Relaxed structures from a DFT study of P on Sb's site at the Sb core of the 30° Shockley partial in GaSb (F-43m)

They can include metastable forms and reference structures, such as a clean host or a free molecule. Learned potentials proposed many of the starting structures, and made any amorphous part.

The defect in the dipole's cell (Ga288PSb287), relaxed in r2SCAN:
576
Lattice="23.1983 -21.2788 1.0439 21.9976 21.2788 -0.9209 0 0 17.3492" pbc="T T T"
Sb 13.521 10.177 -0.389
Ga 16.042 11.051 -0.251
Ga 31.079 11.103 -0.321
Sb 18.593 6.628 -0.201
Sb 26.129 6.632 -0.168
Ga 21.104 7.507 -0.167
Ga 28.624 7.521 -0.225
Sb 21.085 10.166 -0.181
Sb 28.597 10.177 -0.233
Ga 23.591 11.051 -0.178
Sb 16.072 13.716 -0.22
Ga 26.106 14.607 -0.177
Ga 18.645 3.97 -0.13
Ga 26.197 3.976 -0.107
Sb 23.604 13.71 -0.14
Ga 18.593 14.594 -0.148
Sb 18.663 17.254 -0.054
Sb 26.155 17.261 -0.091
Ga 16.309 0.428 0.025
Ga 21.186 18.151 -0.031
Sb 13.834 -0.463 0.114
Ga 23.82 0.431 0.051
Ga 13.986 -3.106 0.285
Ga 29.067 -3.097 0.266
Sb 31.696 -7.509 0.436
Sb 34.229 -3.88 0.435
Ga 11.573 -6.65 0.452
Ga 34.213 -6.568 0.537
Sb 11.521 -4.014 0.452
Sb 9.082 -7.541 0.631
Ga 6.65 -3.098 0.761
Ga 36.774 -3.039 0.931
Sb 6.835 -0.441 0.953
Ga 4.352 0.444 1.003
Sb 44.593 -0.46 1.192
Ga 42.118 0.446 1.26
Sb 4.602 3.098 1.307
Sb 36.937 -0.394 1.417
Ga 7.174 3.922 1.379
Sb 7.205 6.603 1.483
Ga 37.319 4.06 1.626
Sb 37.357 6.699 1.661
Ga 9.73 7.486 1.692
Sb 12.346 3.018 1.846
Sb 34.834 3.221 1.829
Ga 32.362 7.582 1.796
Sb 32.339 10.223 1.818
Ga 12.258 11.09 1.753
Sb 10.2 -0.595 1.907
Sb 14.806 6.626 1.864
Sb 29.887 6.646 1.933
Sb 17.31 10.172 1.932
Ga 27.34 11.05 1.945
Ga 14.838 3.96 1.953
Ga 29.947 3.988 2.004
Sb 22.366 6.623 2.011
Ga 17.319 7.509 1.954
Ga 24.868 7.506 2.001
Sb 24.841 10.162 1.988
Ga 19.824 11.051 1.984
Sb 19.845 13.713 2.024
Sb 27.337 13.701 1.979
Ga 22.356 14.6 2.038
Sb 32.521 -0.436 2.13
Sb 19.925 3.087 2.062
Sb 27.461 3.092 2.064
Ga 22.429 3.965 2.074
Sb 22.417 17.259 2.132
Ga 24.928 18.161 2.1
Sb 25.127 -0.454 2.209
Sb 17.543 -0.447 2.246
Ga 20.043 0.433 2.221
Ga 27.62 0.436 2.167
Ga 12.571 0.379 2.296
Sb 20.27 -18.167 2.388
Ga 22.778 -17.272 2.352
Sb 22.844 -14.614 2.438
Ga 25.358 -13.733 2.448
Ga 22.833 -6.643 2.441
Sb 22.767 -3.987 2.367
Ga 17.723 -3.098 2.383
Ga 25.272 -3.109 2.374
Ga 17.853 -13.705 2.498
Sb 17.856 -11.054 2.52
Sb 25.379 -11.072 2.479
Ga 20.356 -10.176 2.476
Ga 27.896 -10.198 2.526
Sb 20.33 -7.522 2.453
Sb 27.884 -7.535 2.496
Ga 15.299 -6.638 2.524
Sb 15.239 -3.989 2.458
Sb 30.355 -3.982 2.478
Ga 32.864 -3.054 2.531
Ga 12.835 -10.158 2.636
Sb 12.8 -7.506 2.637
Ga 30.398 -6.644 2.578
Sb 32.947 -11.108 2.688
Sb 35.478 -7.506 2.74
Ga 10.312 -3.088 2.654
Ga 34.81 0.708 2.666
Ga 7.831 -6.685 2.825
Sb 7.856 -4.05 2.891
Ga 38.01 -6.658 2.982
Sb 38.067 -3.994 3.074
Ga 40.615 -3.13 3.165
Sb 3.107 -0.449 3.184
Ga 8.185 0.414 3.203
Ga 0.62 0.448 3.274
Sb 40.886 -0.474 3.41
Ga 38.419 0.395 3.518
Sb 8.421 3.061 3.591
Sb 38.543 3.086 3.738
Ga 36.109 7.584 3.839
Ga 10.986 3.878 3.927
Sb 10.997 6.571 3.901
Ga 33.629 4.178 3.987
Sb 33.59 6.786 3.977
Ga 13.512 7.497 4.005
Sb 13.518 10.177 3.952
Ga 31.093 11.067 4.017
Sb 18.592 6.625 4.139
Ga 28.631 7.523 4.108
Sb 28.597 10.175 4.103
Ga 16.038 11.058 4.088
Sb 16.062 13.726 4.122
Sb 16.14 3.08 4.159
Sb 31.209 3.096 4.157
Ga 18.65 3.966 4.214
Ga 26.197 3.969 4.227
Sb 26.136 6.627 4.166
Ga 21.101 7.504 4.172
Sb 21.083 10.164 4.156
Ga 23.589 11.048 4.16
Sb 23.602 13.708 4.198
Ga 18.585 14.596 4.195
Ga 26.105 14.598 4.164
Sb 26.154 17.256 4.25
Ga 31.278 0.413 4.308
Sb 23.705 3.085 4.252
Sb 18.646 17.257 4.297
Ga 21.167 18.153 4.311
Sb 21.366 -0.451 4.377
Sb 28.807 -0.455 4.389
Ga 16.273 0.43 4.421
Ga 23.858 0.43 4.363
Sb 24.018 -18.165 4.514
Ga 26.547 -17.275 4.521
Sb 19.005 -3.987 4.546
Ga 21.498 -3.105 4.522
Sb 13.777 -0.474 4.532
Ga 19.026 -17.272 4.572
Sb 19.091 -14.614 4.648
Sb 26.612 -14.615 4.619
Ga 21.593 -13.728 4.612
Sb 21.607 -11.068 4.641
Ga 24.115 -10.189 4.642
Sb 24.095 -7.53 4.619
Ga 26.606 -6.656 4.649
Ga 19.07 -6.641 4.619
Sb 26.546 -3.998 4.565
Ga 13.992 -3.118 4.64
Ga 29.053 -3.102 4.609
Ga 29.143 -13.749 4.68
Sb 29.168 -11.077 4.706
Ga 16.603 -10.173 4.696
Sb 16.574 -7.525 4.675
Sb 14.107 -11.056 4.772
Ga 31.69 -10.186 4.829
Sb 31.701 -7.506 4.772
Ga 11.548 -6.629 4.835
Sb 11.503 -3.971 4.848
Sb 34.248 -3.882 4.769
Ga 34.221 -6.569 4.87
Sb 9.074 -7.567 4.972
Ga 6.664 -3.143 5.1
Ga 36.817 -3.082 5.247
Ga 34.895 0.704 5.18
Sb 6.846 -0.478 5.3
Ga 4.376 0.454 5.368
Sb 44.533 -0.457 5.547
Ga 42.048 0.446 5.636
Sb 4.597 3.113 5.648
Sb 37.178 -0.463 5.7
Ga 7.142 3.994 5.726
Sb 7.193 6.652 5.829
Ga 37.344 4.068 5.915
Sb 37.364 6.707 5.985
Ga 9.73 7.496 6.03
Sb 34.874 3.203 6.078
Ga 12.258 11.096 6.092
Sb 12.31 3.017 6.191
Sb 14.793 6.611 6.205
Ga 32.354 7.58 6.182
Sb 32.34 10.215 6.181
Ga 14.834 3.94 6.292
Ga 29.937 3.987 6.304
Sb 22.372 6.624 6.346
Sb 29.879 6.643 6.273
Ga 17.312 7.499 6.292
Ga 24.873 7.503 6.334
Sb 17.304 10.164 6.267
Sb 24.839 10.158 6.325
Ga 19.82 11.042 6.321
Ga 27.338 11.038 6.285
Sb 27.328 13.689 6.323
Sb 32.743 -0.378 6.413
Sb 19.941 3.088 6.399
Sb 27.453 3.089 6.404
Ga 22.44 3.967 6.412
Sb 19.843 13.703 6.358
Ga 22.352 14.592 6.374
Ga 24.916 18.155 6.434
Sb 17.639 -0.458 6.55
Ga 20.116 0.436 6.535
Ga 27.568 0.433 6.545
Sb 22.41 17.252 6.462
Sb 25.089 -0.46 6.567
Sb 20.256 -18.166 6.729
Ga 22.768 -17.27 6.691
Sb 22.765 -3.99 6.705
Ga 17.752 -3.111 6.712
Ga 25.268 -3.113 6.713
Sb 22.839 -14.612 6.776
Ga 17.86 -13.704 6.828
Ga 25.354 -13.727 6.786
Sb 25.379 -11.066 6.816
Ga 20.357 -10.177 6.813
Sb 20.328 -7.523 6.792
Sb 27.894 -7.525 6.832
Ga 22.831 -6.647 6.78
Sb 15.272 -4.014 6.786
Sb 30.378 -3.959 6.809
Ga 12.553 0.405 6.752
Sb 17.858 -11.055 6.856
Ga 27.899 -10.191 6.864
Sb 12.837 -7.581 6.942
Ga 15.321 -6.664 6.853
Ga 30.411 -6.627 6.912
Ga 32.893 -3.016 6.853
Sb 32.947 -11.101 7.027
Ga 12.851 -10.217 6.957
Sb 35.474 -7.502 7.083
Ga 10.311 -3.248 7.129
Ga 7.824 -6.715 7.166
Ga 38.003 -6.652 7.333
Sb 7.819 -4.078 7.259
Sb 38.047 -3.987 7.441
Ga 40.589 -3.114 7.515
Sb 3.079 -0.453 7.504
Ga 7.926 0.468 7.547
Ga 0.614 0.455 7.585
Sb 10.285 -0.667 7.78
Sb 40.771 -0.449 7.798
Ga 38.281 0.487 7.949
Sb 8.391 3.083 7.914
Sb 38.512 3.149 8.087
Sb 10.984 6.572 8.241
Ga 36.114 7.563 8.18
Ga 10.979 3.882 8.286
Ga 33.642 4.012 8.301
Sb 33.626 6.668 8.306
Ga 13.506 7.493 8.345
Sb 13.515 10.174 8.288
Sb 28.592 10.16 8.443
Ga 16.039 11.048 8.425
Ga 31.077 11.073 8.358
Sb 16.162 3.08 8.494
Sb 31.174 3.122 8.485
Ga 18.663 3.975 8.547
Sb 18.599 6.632 8.475
Sb 26.127 6.625 8.507
Ga 21.108 7.507 8.509
Ga 28.622 7.508 8.45
Sb 21.083 10.165 8.495
Ga 23.589 11.046 8.499
Sb 16.068 13.714 8.456
Sb 23.594 13.704 8.538
Ga 18.589 14.592 8.528
Ga 26.095 14.592 8.505
Ga 31.401 0.477 8.556
Sb 23.705 3.083 8.594
Ga 26.198 3.971 8.568
Sb 26.125 17.247 8.59
Sb 18.655 17.252 8.621
Ga 21.175 18.151 8.645
Sb 21.346 -0.454 8.739
Sb 28.906 -0.446 8.688
Ga 16.448 0.44 8.723
Ga 23.831 0.428 8.722
Sb 24.012 -18.162 8.85
Sb 14.004 -0.487 8.812
Ga 19.022 -17.267 8.917
Ga 26.536 -17.267 8.862
Sb 19.009 -3.993 8.89
Sb 26.555 -3.991 8.902
Ga 21.5 -3.108 8.863
Ga 29.065 -3.098 8.94
Sb 19.085 -14.609 8.99
Sb 26.608 -14.609 8.957
Ga 21.59 -13.726 8.953
Ga 29.135 -13.736 9.035
Sb 21.609 -11.067 8.98
Ga 16.6 -10.189 9.036
Ga 24.117 -10.187 8.982
Sb 16.574 -7.539 9.019
Sb 24.1 -7.527 8.957
Ga 26.613 -6.652 8.986
Ga 19.068 -6.648 8.961
Ga 14.035 -3.15 8.965
Sb 14.101 -11.071 9.123
Sb 29.163 -11.069 9.052
Sb 31.695 -7.504 9.112
Sb 34.229 -3.877 9.11
Ga 31.688 -10.184 9.169
Ga 11.613 -6.82 9.159
Ga 34.213 -6.565 9.212
Sb 11.622 -4.21 9.171
Sb 9.08 -7.577 9.31
Ga 6.617 -3.126 9.449
Ga 36.775 -3.037 9.606
Sb 6.656 -0.455 9.655
Ga 4.22 0.471 9.735
Sb 44.579 -0.46 9.871
Ga 42.109 0.447 9.935
Sb 4.573 3.115 9.992
Sb 36.94 -0.391 10.089
Ga 7.136 3.969 10.086
Sb 7.187 6.635 10.174
Ga 37.32 4.06 10.301
Sb 37.356 6.699 10.339
Ga 9.723 7.489 10.377
Ga 12.256 11.091 10.431
Sb 12.354 3.03 10.517
Sb 34.833 3.221 10.504
Sb 14.806 6.626 10.538
Ga 32.361 7.572 10.474
Sb 32.343 10.21 10.499
Ga 14.857 3.962 10.624
Sb 29.886 6.639 10.61
Ga 17.322 7.509 10.629
Sb 17.308 10.171 10.607
Ga 27.341 11.044 10.62
Sb 10.36 -0.683 10.728
Sb 19.937 3.088 10.739
Sb 27.46 3.089 10.741
Ga 22.437 3.968 10.75
Ga 29.946 3.983 10.681
Sb 22.37 6.624 10.686
Ga 24.871 7.506 10.677
Sb 24.842 10.161 10.664
Ga 19.822 11.049 10.661
Sb 19.84 13.71 10.7
Sb 27.337 13.695 10.655
Ga 22.35 14.595 10.717
Sb 32.52 -0.435 10.806
Ga 27.619 0.434 10.844
Sb 22.402 17.254 10.808
Ga 24.908 18.155 10.781
Sb 17.621 -0.456 10.941
Sb 25.126 -0.456 10.887
Ga 12.74 0.417 10.942
Ga 20.1 0.437 10.905
Ga 22.771 -17.268 11.032
Sb 22.77 -3.988 11.045
Ga 25.273 -3.111 11.05
Sb 20.265 -18.166 11.065
Sb 22.84 -14.612 11.116
Ga 25.354 -13.731 11.13
Sb 20.332 -7.524 11.131
Ga 22.834 -6.645 11.118
Sb 15.283 -4.015 11.135
Ga 17.758 -3.11 11.055
Ga 17.854 -13.707 11.174
Sb 17.856 -11.058 11.199
Sb 25.376 -11.07 11.158
Ga 20.357 -10.179 11.152
Ga 27.894 -10.198 11.213
Sb 27.882 -7.534 11.177
Ga 15.322 -6.665 11.196
Sb 30.353 -3.98 11.153
Ga 32.863 -3.053 11.206
Ga 12.857 -10.225 11.324
Sb 12.846 -7.591 11.341
Ga 30.397 -6.642 11.255
Ga 10.36 -3.276 11.299
Ga 34.811 0.708 11.34
Sb 32.944 -11.106 11.366
Sb 35.477 -7.506 11.416
Ga 7.833 -6.699 11.498
Sb 7.849 -4.062 11.565
Ga 38.008 -6.658 11.658
Sb 38.065 -3.995 11.75
Ga 40.612 -3.129 11.843
Ga 8.096 0.399 11.759
Sb 3.044 -0.458 11.904
Ga 0.575 0.452 11.97
Sb 40.884 -0.474 12.089
Ga 38.417 0.395 12.196
Sb 8.443 3.031 12.232
Sb 38.54 3.087 12.416
Ga 36.113 7.573 12.528
Ga 11.005 3.859 12.627
Sb 10.995 6.556 12.573
Sb 13.516 10.171 12.626
Ga 33.628 4.177 12.664
Sb 33.591 6.785 12.656
Ga 13.508 7.488 12.682
Ga 31.094 11.074 12.693
Sb 16.147 3.08 12.834
Sb 31.209 3.096 12.834
Sb 18.595 6.627 12.813
Sb 26.138 6.629 12.843
Ga 21.104 7.507 12.847
Ga 28.633 7.525 12.785
Sb 21.085 10.165 12.831
Sb 28.6 10.178 12.78
Ga 16.035 11.054 12.765
Ga 23.591 11.051 12.836
Sb 16.059 13.723 12.798
Ga 26.11 14.602 12.839
Sb 23.707 3.087 12.93
Ga 18.654 3.969 12.887
Ga 26.199 3.972 12.904
Sb 23.606 13.709 12.873
Ga 18.582 14.593 12.873
Sb 26.163 17.256 12.915
Ga 23.866 0.432 13.049
Ga 31.277 0.412 12.985
Sb 18.642 17.254 12.974
Ga 21.162 18.15 12.991
Sb 28.806 -0.454 13.067
Sb 21.378 -0.45 13.075
Ga 16.313 0.432 13.079
Sb 24.01 -18.164 13.196
Ga 26.541 -17.273 13.219
Sb 19.012 -3.989 13.234
Sb 26.545 -3.996 13.244
Ga 21.503 -3.104 13.203
Sb 13.834 -0.471 13.197
Ga 19.024 -17.271 13.251
Sb 19.088 -14.613 13.328
Sb 26.608 -14.614 13.303
Ga 21.59 -13.727 13.292
Sb 21.605 -11.068 13.321
Ga 24.113 -10.188 13.322
Sb 24.093 -7.529 13.298
Ga 26.604 -6.654 13.328
Ga 19.074 -6.642 13.3
Ga 14.006 -3.122 13.28
Ga 29.052 -3.101 13.285
Ga 29.142 -13.758 13.389
Sb 29.167 -11.084 13.395
Ga 16.606 -10.174 13.377
Sb 16.579 -7.526 13.363
Sb 31.7 -7.507 13.448
Sb 34.246 -3.882 13.444
Sb 14.116 -11.071 13.475
Ga 31.688 -10.187 13.509
Ga 11.575 -6.662 13.494
Ga 34.22 -6.57 13.546
Sb 11.543 -4.019 13.52
Sb 9.086 -7.559 13.647
Ga 6.663 -3.108 13.765
Ga 36.815 -3.083 13.923
Ga 34.895 0.702 13.855
Sb 6.912 -0.468 13.982
Ga 4.423 0.428 14.029
Sb 44.515 -0.46 14.242
Ga 42.035 0.447 14.323
Sb 4.615 3.089 14.324
Sb 37.177 -0.464 14.377
Ga 7.189 3.9 14.432
Sb 7.212 6.587 14.512
Ga 37.344 4.066 14.597
Sb 37.366 6.703 14.673
Ga 9.732 7.482 14.707
Sb 34.874 3.201 14.755
Ga 12.256 11.091 14.766
Sb 12.299 2.943 14.863
Sb 14.785 6.588 14.876
Sb 29.88 6.648 14.949
Ga 32.355 7.589 14.858
Sb 17.302 10.156 14.941
Sb 32.34 10.226 14.858
P 10.228 -0.679 15.038
Ga 14.805 3.909 14.963
Ga 29.938 3.991 14.98
Sb 22.376 6.629 15.021
Ga 17.302 7.488 14.964
Ga 24.877 7.515 15.009
Sb 24.851 10.172 14.999
Ga 19.818 11.038 14.996
Ga 27.351 11.067 14.958
Sb 19.844 13.7 15.033
Sb 27.359 13.723 14.992
Ga 22.354 14.592 15.048
Sb 32.743 -0.379 15.088
Sb 19.938 3.092 15.076
Sb 27.454 3.092 15.081
Ga 22.438 3.972 15.087
Sb 22.421 17.251 15.136
Ga 24.931 18.155 15.103
Sb 17.613 -0.451 15.243
Ga 20.097 0.439 15.22
Ga 27.57 0.435 15.225
Sb 25.091 -0.457 15.252
Ga 12.353 0.268 15.321
Sb 20.254 -18.167 15.407
Ga 22.765 -17.27 15.373
Sb 22.763 -3.988 15.388
Ga 17.736 -3.104 15.388
Ga 25.266 -3.111 15.392
Sb 22.838 -14.612 15.455
Ga 17.859 -13.701 15.508
Ga 25.352 -13.728 15.469
Sb 17.856 -11.051 15.539
Sb 25.379 -11.066 15.494
Ga 20.356 -10.175 15.493
Ga 27.899 -10.19 15.546
Sb 20.326 -7.521 15.475
Sb 27.893 -7.525 15.51
Ga 15.312 -6.64 15.53
Ga 22.829 -6.645 15.459
Sb 15.252 -3.989 15.466
Sb 30.378 -3.959 15.485
Ga 32.892 -3.017 15.528
Ga 12.848 -10.193 15.647
Sb 12.829 -7.553 15.639
Ga 30.411 -6.628 15.588
Sb 32.946 -11.112 15.7
Ga 10.323 -2.934 15.672
Sb 35.472 -7.506 15.757
Ga 7.855 -6.643 15.835
Sb 7.883 -3.997 15.91
Ga 38.001 -6.654 16.008
Sb 38.046 -3.989 16.117
Ga 40.589 -3.117 16.193
Sb 3.109 -0.457 16.166
Ga 8.417 0.272 16.221
Ga 0.637 0.452 16.26
Sb 40.765 -0.453 16.481
Ga 38.277 0.484 16.629
Sb 8.492 2.97 16.601
Sb 38.513 3.144 16.765
Sb 11.005 6.573 16.911
Ga 36.11 7.576 16.861
Ga 11.01 3.886 16.955
Ga 33.643 4.016 16.976
Sb 33.625 6.673 16.98
Ga 13.515 7.498 17.016
Ga 31.403 0.479 17.231
Sb 16.14 3.079 17.167
Sb 31.176 3.124 17.159
Sb 23.703 3.087 17.269
Sb 21.329 -0.45 17.42
Sb 28.91 -0.445 17.363
Sb 24.026 -18.164 17.522
Ga 26.556 -17.279 17.534
Ga 21.486 -3.104 17.54
Ga 19.022 -17.268 17.594
Sb 26.617 -14.619 17.63
Ga 21.589 -13.726 17.63
Sb 24.101 -7.526 17.632
Ga 19.057 -6.638 17.639
Sb 18.991 -3.983 17.57
Sb 26.556 -3.989 17.577
Sb 19.085 -14.61 17.666
Ga 29.15 -13.759 17.702
Sb 21.609 -11.067 17.656
Sb 29.169 -11.085 17.722
Ga 16.593 -10.173 17.713
Ga 24.117 -10.186 17.658
Sb 16.56 -7.52 17.699
Ga 26.613 -6.649 17.66
Sb 14.095 -11.053 17.808
Ga 31.689 -10.19 17.841
